Computed values

| crystal | symmetry | case | theory | result |
|---|---|---|---|---|
| ZnBeTe2 | No. 33 | - | r2SCAN+rVV10 | density 5.43 g/cm³; energy above competing phases 10 meV/atom; cohesive energy 3.12 eV/atom |
| Cs4AuCl3 | No. 123 | - | r2SCAN+rVV10 | energy of formation -1.83 eV per atom |
| MnGe2I6 | No. 162 | - | r2SCAN+U+rVV10 | volume 35.0 Å³ per atom |
| LiCuInGaTe4 | I-4 | neutral Te vacancy, Te-rich | r2SCAN+rVV10 | defect formation energy 2.37 eV |